{"compound": "Fe₂Cr₃Se₈", "space_group": "R3m, No. 160", "method": "LAK", "total magnetic moment per atom [μ_B/atom]": 0.62}